## K₂BaPb₂Te₄ (C2/m)
PBEsol results
⟨dNN⟩ (K site, 14-fold coordination): 4.024 angstrom

## K2CaMn2Te4 (Cm)
r²SCAN results
⟨dNN⟩ (K site, 14-fold coordination): 3.974 angstrom